Calculated properties

Within ωB97M-V//ωB97X-D3(BJ), the gas-phase protolysis Ti(N(CH3)2)4 + HCOOH → Ti(N(CH3)2)3(HCOO) + HN(CH3)2 (remark: this method missed its lab check on transition metals' reaction enthalpies) is found to have a H(products) − H(reactants) at 298 K of -82.5 kJ mol⁻¹, a Gibbs free energy of reaction at 100 °C and 1 bar of -82.7 kJ mol⁻¹, a Gibbs free energy of reaction at 200 °C and 1 bar of -83.2 kJ mol⁻¹, a Gibbs free energy of reaction at 300 °C and 1 bar of -83.7 kJ mol⁻¹ and a Gibbs free energy of reaction at 400 °C and 1 bar of -84.3 kJ mol⁻¹.
the insertion reaction WBr5 + SiH2 → W(SiH2Br)Br4 in the gas phase was studied in r²SCAN-D4//ωB97X-D3(BJ) (remark: the same calculation in ωB97M-V missed its lab check on transition metals' reaction enthalpies; strong spin-orbit coupling is left out; the bond is only partly broken in the product), where its H(products) − H(reactants) at 298 K equals -265.1 kJ mol⁻¹.
the gas-phase reaction SiH3CH3 → CH4 + SiH2 was studied in CCSD(T)//PBE0-D3(BJ) (remark: not checked against measurements), where its 298 K enthalpy of reaction equals 218.9 kJ mol⁻¹.
Within CCSD(T)//PBE0-D3(BJ), the gas-phase reaction B(NEt2)3 + HF → BF(NEt2)2 + HNEt2 (remark: not checked against measurements) is found to have a molar enthalpy of reaction, Δ_rH_m, at 298 K of -67.4 kJ mol⁻¹.
Within PW6B95-D3(BJ)//ωB97X-D3(BJ), the gas-phase reaction Hf(CH3O)3Cp + cyclo[CH2SiH2CH2SiH2] → Hf(CH2SiH2CH2SiH2OCH3)(CH3O)2Cp (second reactant: a molecular model of a carbosilane ring of two Si; surface modeled: a low-k organosilicate) (remark: not checked against measurements; the new group bends back onto the metal, which a surface may not allow; the bond is only partly broken in the product) is found to have a H(products) − H(reactants) at 298 K of -63.5 kJ mol⁻¹.
the gas-phase protolysis BBr3 + HI → BBr2I + HBr was studied in PBE0-D3(BJ)//ωB97X-D3(BJ), where its H(products) − H(reactants) at 298 K equals 14.1 kJ mol⁻¹.
the gas-phase reaction TeH(nPr) → Te + C3H8 was studied in CCSD(T)//PBE0-D3(BJ) (remark: not checked against measurements; spin-orbit coupling is treated only roughly), where its molar enthalpy of reaction, Δ_rH_m, at 298 K equals 70.1 kJ mol⁻¹.
the gas-phase reaction HfI4 + SiH(OSiH3)3 → Hf(Si(OSiH3)3)I3 + HI (second reactant: a molecular model of a hydride; surface modeled: silica) was studied in ωB97M-V//ωB97X-D3(BJ) (remark: not checked against measurements; the new group bends back onto the metal, which a surface may not allow), where its H(products) − H(reactants) at 298 K equals 183.6 kJ mol⁻¹, its Gibbs free energy of reaction at 100 °C and 1 bar equals 194.8 kJ mol⁻¹, its Gibbs free energy of reaction at 200 °C and 1 bar equals 197.1 kJ mol⁻¹, its Gibbs free energy of reaction at 300 °C and 1 bar equals 199.1 kJ mol⁻¹ and its Gibbs free energy of reaction at 400 °C and 1 bar equals 200.9 kJ mol⁻¹.
Within r²SCAN-D4//PBE0-D3(BJ), the gas-phase reaction Hf(OEt)4 + H2O → Hf(OH)(OEt)3 + EtOH (remark: not checked against measurements) is found to have a molar enthalpy of reaction, Δ_rH_m, at 298 K of 9.4 kJ mol⁻¹.
the gas-phase reaction BH2Ph → BH + C6H6 was studied in CCSD(T)//PBE0-D3(BJ) (remark: not checked against measurements), where its molar enthalpy of reaction, Δ_rH_m, at 298 K equals 360.9 kJ mol⁻¹.
the gas-phase reaction SeH2 + H2O → SeH(OH) + H2 was studied in r²SCAN-D4//PBE0-D3(BJ) (remark: not checked against measurements), where its molar enthalpy of reaction, Δ_rH_m, at 298 K equals 125.2 kJ mol⁻¹.
Within RPBE//PBE0-D3(BJ), the gas-phase reaction Ir(C2H4)2Cp → Ir(C2H4)2 + Cp (remark: not checked against measurements) is found to have a 298 K enthalpy of reaction of 266.8 kJ mol⁻¹.
the gas-phase reaction Y(OMe)3 + NH3 → Y(NH2)(OMe)2 + MeOH was studied in ωB97M(2)//PBE0-D3(BJ) (remark: not checked against measurements), where its molar enthalpy of reaction, Δ_rH_m, at 298 K equals 80.2 kJ mol⁻¹.
the gas-phase silylation reaction MoOCl4 + Si2H6 → MoO(SiH3)Cl3 + SiH3Cl was studied in ωB97M-V//ωB97X-D3(BJ) (remark: not checked against measurements), where its H(products) − H(reactants) at 298 K equals -81.1 kJ mol⁻¹, its Gibbs free energy of reaction at 100 °C and 1 bar equals -85.1 kJ mol⁻¹, its Gibbs free energy of reaction at 200 °C and 1 bar equals -85.8 kJ mol⁻¹, its Gibbs free energy of reaction at 300 °C and 1 bar equals -86.4 kJ mol⁻¹ and its Gibbs free energy of reaction at 400 °C and 1 bar equals -86.8 kJ mol⁻¹.
the gas-phase ligand exchange Ru(C2H5)Cp(CO)2 + AlI3 → RuCpI(CO)2 + Al(C2H5)I2 was studied in PBE0-D3(BJ)//ωB97X-D3(BJ) (remark: not checked against measurements), where its H(products) − H(reactants) at 298 K equals -6.1 kJ mol⁻¹.
Within r²SCAN-D4//ωB97X-D3(BJ), the gas-phase silylation reaction Al(CH3)2Cl + Si2H6 → Al(SiH3)(CH3)Cl + SiH3CH3 (remark: not checked against measurements) is found to have a H(products) − H(reactants) at 298 K of 6.2 kJ mol⁻¹.
the gas-phase reaction IrCp(cod) + H2 → IrH(cod) + CpH (cod: 1,5-cyclooctadiene) was studied in ωB97M(2)//PBE0-D3(BJ) (remark: not checked against measurements), where its molar enthalpy of reaction, Δ_rH_m, at 298 K equals 265.4 kJ mol⁻¹.
the gas-phase reaction Al(N(CH3)2)2(Me-amd) → Al(N(CH3)2)(Me-amd) + N(CH3)2 (Me-amd: N,N'-dimethylacetamidinate) was studied in PBE0-D3(BJ) (remark: not checked against measurements), where its 298 K enthalpy of reaction equals 371.6 kJ mol⁻¹ and its reaction entropy at 298 K and 1 bar equals 200 J/(mol K).
Within ωB97M(2)//PBE0-D3(BJ), the gas-phase reaction Te(OiPr)2 + NH3 → Te(NH2)(OiPr) + iPrOH (remark: not checked against measurements) is found to have a molar enthalpy of reaction, Δ_rH_m, at 298 K of 15.4 kJ mol⁻¹.
the gas-phase reaction Hf(MeCp)2(CH3)2 + cyclo[NHSiH2NHSiH2] → Hf(cyclo[NSiH2NHSiH2])(MeCp)2(CH3) + CH4 (second reactant: a molecular model of a silazane ring of two Si; surface modeled: silicon nitride) was studied in PBE0-D3(BJ)//ωB97X-D3(BJ) (remark: not checked against measurements; a structure keeps a stray imaginary mode), where its H(products) − H(reactants) at 298 K equals -138.4 kJ mol⁻¹.
the gas-phase reaction Al(dmap)(CH3)2 → Al(CH3N(CH3)CH2CH(CH2)O)(CH3) + CH4 (dmap: 1-dimethylamino-2-propoxide) was studied in CCSD(T)//PBE0-D3(BJ) (remark: not checked against measurements), where its 298 K enthalpy of reaction equals 115.6 kJ mol⁻¹.
the gas-phase reaction SiMe2(NMe2)2 + HF → SiMe2F(NMe2) + HNMe2 was studied in PBE0-D3(BJ) (remark: not checked against measurements), where its molar enthalpy of reaction, Δ_rH_m, at 298 K equals -87.6 kJ mol⁻¹ and its reaction entropy at 298 K and 1 bar equals 34 J/(mol K).
Within PBE0-D3(BJ), the gas-phase reaction MoO2(NMe2)2 → MoO2H(NMe2) + MeN=CH2 (remark: not checked against measurements) is found to have a molar enthalpy of reaction, Δ_rH_m, at 298 K of 181.4 kJ mol⁻¹ and a reaction entropy at 298 K and 1 bar of 175 J/(mol K).
Within CCSD(T)//PBE0-D3(BJ), the gas-phase reaction AsH2(NCO) → AsH + HNCO (remark: not checked against measurements) is found to have a molar enthalpy of reaction, Δ_rH_m, at 298 K of 131.3 kJ mol⁻¹.